Simulation summary

[rev-vdW-DF2] the reaction MoH2Cp2* + H* → MoHCp2* + H2* on Mo(321) precovered with 10.8 H per nm², 1.67 nm² cell (remark: the barrier may be too high, as the path starts above the reactants' lowest state): Mo-H bond length in the transition state (breaking bond) = 2.05 Å, d(H–H) at the saddle point for the bond being formed = 1.04 Å, rigid-slab imaginary frequency at the first-order saddle point, given as a positive number = 417 cm⁻¹, transition-state net Bader charge of the adsorbate = -1.30 e, ZPVE correction to the forward barrier height = -0.10 eV
[transition-state theory on CCSD(T)//PBE0-D3(BJ)] gas-phase reaction InH2(SiH3) → InH + SiH4 (remark: not checked against measurements): log10 of the high-pressure-limit unimolecular rate constant k∞ in s⁻¹ at 200 °C = -3.0, log10 of the high-pressure-limit unimolecular rate constant k∞ in s⁻¹ at 300 °C = -0.3, log10 of the high-pressure-limit unimolecular rate constant k∞ in s⁻¹ at 400 °C = 1.6
[DFT-r2SCAN] an extra Y atom in amorphous HfO2, Fermi level at mid-gap (remark: not checked against measurements; a learned potential made the glass): energetically favoured charge state = 3 e
[PBEsol on HSE06 geometries] β-Ga2O3 (C2/m), Ca on Ga's site next to a vacancy of O, charge +3, spin 1, on the Ga site with 4 O at a mean 1.84 Å and the O site with 3 Ga at a mean 1.91 Å, about C1 symmetry, nucleus: Ga with 4 O at 1.83 to 1.85 Å, 3.32 Å from the atom with the most spin (remark: the isotropic part lacks core polarization): ⁶⁹Ga isotropic hyperfine coupling = -22.1 MHz, ⁶⁹Ga anisotropic hyperfine parameter b (A∥ = a + 2b) = 0.60 MHz
[r2SCAN on PBEsol geometries] LuSi (Cmcm), randomly placed Si atoms on Lu sites, 6.2 per 100 lattice sites, or 12% of the Lu sites (remark: many defects may have changed form on relaxing): estimated relative weight of Lu states in the Fermi-level PDOS = 80 %, estimated relative weight of Si states in the Fermi-level PDOS = 20 %
[rev-vdW-DF2] solid Ti2(C8H14NO2)2(OiPr)6 (C8H14NO2 has SMILES COCCN=C(C)C=C(C)[O-]), molecular crystal, space group P-1, 1 formula unit per primitive cell, hypothetical packing copied from the Zr analogue: mass density = 1.280 g/cm³, lowest zone-center optical phonon frequency = 36 cm⁻¹
[PBEsol on HSE06 geometries] monoclinic HfO2 (P2_1/c), (Si_Hf–Zr_Hf) defect complex, charge +1, spin 1/2, about C1 symmetry, nucleus: Si with 5 O at 1.70 to 1.89 Å, part of the defect, 2.76 Å from the atom with the most spin (remark: the isotropic part lacks core polarization): isotropic HFCC of ²⁹Si = 14.3 MHz, anisotropic ²⁹Si hyperfine constant b (A∥ = a + 2b) = -0.48 MHz
[RPBE//rev-vdW-DF2] reaction Ru(EtCp)2* → Ru(EtCp)* + (EtCp)* on Ru(0001) precovered with 3.8 CO per nm², 1.59 nm² cell (remark: the saddle is mainly another motion than the bond's breaking; the reactant is unbound in this method, so this means little): ETS − EIS, with the adsorbed reactant as initial state = 1.60 eV
[rev-vdW-DF2] reaction Ni(iPr-amd)2(g) + 2 SiH2I2(g) → NiSi2(s) + 2 CH3CH(CH3)NCHCH3(g) + 2 C2H2(g) + 2 HCN(g) + 3 H2(g) + 4 HI(g), iPr-amd: N,N'-diisopropylacetamidinate (remark: this method missed its lab check, putting depositions too far uphill): reaction energy without zero-point or thermal corrections = 10.71 eV, ΔrG at 200 °C, pi = 1 bar for every gas = 2.36 eV, ΔrG at 300 °C, pi = 1 bar for every gas = 0.90 eV, ΔrG at 400 °C, pi = 1 bar for every gas = -0.56 eV
[transition-state theory on r2SCAN+rVV10] otherwise clean GaP(110) surface, reaction C2H5* → H* + C2H4(g) (β-hydride elimination; the group's β H atom goes to a surface P atom that is bonded to its site) at two bonded surface atoms (Ga-C2H5 and bare P), 1.25 nm² cell (remark: not checked against measurements): lg(k/s⁻¹) at 400 °C = 5.2, lg(k/s⁻¹) at 550 °C = 6.6, lg(k/s⁻¹) at 700 °C = 7.5
[PBE0-D3(BJ)//ωB97X-D3(BJ)] the gas-phase oxidative addition Rh(EtCp) + PH3 → RhH(EtCp)(PH2) (remark: the same calculation in ωB97M-V missed its lab check on activation energies): TS enthalpy at 298 K vs. separated reactants (triplet path, step 2 of 2) = -132.3 kJ mol⁻¹
[rev-vdW-DF2] α-cristobalite SiO2(101) with a single-silanol density of 4.9 nm⁻², band of the O-H stretch of OH bonded to Si and Zr (one mode per cell) at the reacting site after the step Zr-O-H* + Hf(NMe2)4 → Zr-O-Hf(NMe2)3* + HNMe2 (earlier: ZrCl4 binds at O-H and loses Cl as HCl, then H2O replaces the grafted group's Cl with OH, releasing HCl (three times)), 1.6 nm² cell (remark: not checked against measurements; the product may have lower forms): per-cell infrared absorption intensity for light polarized normal to the surface = 8.9 km/mol
[DFT-HSE06] Si dangling bond (backed by two O and one Si) with added SH near the interface of SiO2 on Si(001) (model 2), 0.9 Å into the amorphous SiO2 from interface 1 (remark: one site in one model; a nearby site is lower; a lower state of another sort isn't counted; the site was built around H, so may be tight; a lower structure may be missing; its depth differs with its charge; not checked against measurements): binding energy of SH at the defect relative to a free SH radical (positive if bound), same charge 0 before and after = 3.37 eV
[binary-encounter-Bethe (BEB) theory on G0W0 levels//ωB97X-D3(BJ)] gaseous SbBr3, name: antimony tribromide (remark: not checked against measurements): total cross section for ionization by electron impact at 12 eV = 1.08 Å², total cross section for ionization by electron impact at 15 eV = 4.29 Å², total cross section for ionization by electron impact at 20 eV = 8.87 Å², total cross section for ionization by electron impact at 30 eV = 14.2 Å², total cross section for ionization by electron impact at 50 eV = 17.4 Å², total cross section for ionization by electron impact at 70 eV = 17.3 Å²
[DFT-r2SCAN] a-In-Ga-O (cation ratio In:Ga = 1:1), O atom (neighbours Ga at 1.88 Å (which has 4 O), Ga at 1.89 Å (5 O), Ga at 1.92 Å (4 O); 2.36 Å from the defect) at interstitial H (charge -1; as H on metal; nearest metals Ga at 1.7 Å, Ga at 2.0 Å, In at 3.1 Å, In at 3.1 Å and In at 3.3 Å) (remark: not checked against measurements; a learned potential made the glass; usually not the lowest form at this charge; without the cell's charged background, about 0.2 eV higher per unit of positive charge; with the core hole its sign may differ): ΔEB(O 1s, initial state) with respect to the pristine-film O average = 0.26 eV, change in the atom's initial-state O 1s binding energy on introducing the defect = -0.65 eV
[HISS] nitrogen substituting for oxygen near the interface of amorphous SiO2 on amorphous InGaZnO4, 1.3 Å into the amorphous SiO2 from interface 1, at a site bonded to 2 Si + 1 Zn, Fermi level at the VBM of amorphous InGaZnO4, against N2 molecules and O2 molecules (remark: one site in one model; not checked against measurements): E^f (q = +1) = 3.88 eV, E^f (q = 0) = 5.23 eV, E^f (q = -1) = 7.70 eV
[rev-vdW-DF2] (001) face of bare monoclinic ZrO2, ordered monolayer of the phosphonic acid C8H19O3P (R-PO(OH)2 → RPO3H* + H*, R = octyl, H* on a surface anion), 3.73 molecules per nm², 1 per cell (remark: not checked against measurements; the surface may rebuild to a lower form): reaction energy per molecule relative to the uncoated surface and gas-phase molecules (negative = favorable) = -3.82 eV, grafting energy per unit area from the vapour onto the ungrafted surface (negative = favourable) = -14.2 eV/nm²
[RPBE on r2SCAN geometries] NbC (Fm-3m), Ni_Nb defect (remark: not checked against measurements; the ideal crystal is unstable in this method): defect formation energy of dissolved Ni, chemical potentials fixed by bulk Ni and bulk Nb = 3.73 eV
[DFT-r2SCAN] V_C near the SiO2/4H-SiC(11-20) interface, 0.7 Å into the 4H-SiC from interface 1, at a site bonded to 4 Si (remark: one site in one model; the defect moves or rebonds away from this site; includes a wider rearrangement of the stack; the same calculation in HSE06 missed its lab check): ε(+1/0) − E_VBM, 4H-SiC = 0.86 eV, ε(0/-1) − E_VBM, 4H-SiC = 2.38 eV
[DFT-r2SCAN] an extra Mo atom in hydrogenated amorphous silicon carbonitride (SiCN:H) with 21% H, charge +3, Fermi level at mid-gap, mean over cells' lowest sites (remark: not checked against measurements; the glass is a bond-switching model; the guest binds to a flaw of the glass in some cells; the glass settled further in some cells): solution energy with bulk molybdenum as the reference state = 4.53 eV, solution energy relative to an isolated Mo atom = -1.09 eV
[rev-vdW-DF2] SiH3Cl* scission to SiH2Cl* + H* on Si-terminated PtSi (011) (axis convention b < a < c) precovered by 17.7 Pt nm⁻², 1.58 nm² cell (remark: this method missed its lab check on clean surfaces' barriers; the path may rise further; only an estimate, as no saddle converged; further bonds break past the saddle; the top lies below the separated reactants or products): ETS − E(gas-phase reactant) = -0.62 eV
[DFT-HSE06] alpha-Al2O3 (R-3c), (Ge_Al–Zr_Al) defect complex, charge -1, spin 1/2, about C3 symmetry: total spin population on the Al atoms = 0.02 electrons, total spin population on the Ge atoms = 0.41 electrons, total spin population on the O atoms = 0.38 electrons, total spin population on the Zr atoms = 0.19 electrons
[G0W0@ωB97X-D3(BJ)//ωB97X-D3(BJ)] gaseous P(OMe)2, name: dimethoxophosphorus (remark: not checked against measurements): BE of occupied level 13 (levels counted from the highest, degeneracies grouped) = 16.3 eV, BE of occupied level 14 (levels counted from the highest, degeneracies grouped) = 16.6 eV, BE of occupied level 15 (levels counted from the highest, degeneracies grouped) = 17.1 eV, BE of occupied level 16 (levels counted from the highest, degeneracies grouped) = 19.1 eV, BE of occupied level 17 (levels counted from the highest, degeneracies grouped) = 22.9 eV, BE of occupied level 18 (levels counted from the highest, degeneracies grouped) = 23.4 eV
[r2SCAN on r2SCAN+rVV10 geometries] fluorinated bixbyite In2O3(111) at a bridging F coverage of 3.4 nm⁻², O atom (in CHO2; bonded to C, and to In of the surface; one of 2 alike) of reacted HCOOH (split into CHO2 (on In) and H (on O)), coverage 0.56 per nm² (remark: other products may be lower): Bader charge on O in the ground state = -1.25 e, QTAIM charge of O in the presence of the core hole, including the hole's charge = -0.72 e, extra electrons in the adsorbate's Bader volumes with the core hole relative to the ground state (overestimate of charge transfer) = 0.21, range of initial-state O 1s core-level shifts among like atoms (max − min) = 0.17 eV